Computed values

Mn3B4 [Immm], (100) surface, 5.8 Å film; DFT (PBEsol); magnetic moment 0.7 μB/atom
IrCoPtAl [P4mm]; HISS; magnetic moment 0.6 μB/atom
KNaGdTaO5 [P4/nmm], (100) surface, 11.3 Å film; HISS; magnetic moment 0.8 μB/atom
CrGaIrRu, slab cut parallel to the (110) plane, about 10 Å thick, with manganese in place of the outermost chromium; DFT (PBEsol); magnetic moment 0.6 μB/atom
Cl4GeMn [C2/m, monoclinic], isolated sheet, 2 ML; rVV10; magnetic moment 0.8 μB/atom
PtSbTb [F-43m, cubic]; r2SCAN-L; magnetic moment 2.0 μB/atom
FeTa2O6 [C2/m], (010) surface, 7.5 Å film; SOGGA; magnetic moment 0.4 μB/atom
CoF6MgNa2 [R3, rhombohedral]; r2SCAN meta-GGA; magnetic moment 0.3 μB/atom
InNp2Rh2 [P4/mbm, tetragonal]; PBEsol+SOC; magnetic moment 1.1 μB/atom
scheelite-type GeO4U; PBEsol+SOC; magnetic moment 0.3 μB/atom
MgFe2 [P63/mmc], (10-10) surface, 8.3 Å film; r2SCAN meta-GGA; magnetic moment 1.7 μB/atom
FePdPt4 (110) surface [P4/mmm, tetragonal], 3.9 Å thick; HISS; magnetic moment 0.7 μB/atom